First-principles data

* cubic perovskite SrTiO₃, interstitial manganese: r²SCAN (remark: this charge state isn't settled) nearest-neighbour Mn–O distance, charge state +7 1.69 Å, nearest-neighbour Mn–O distance, charge state +5 1.77 Å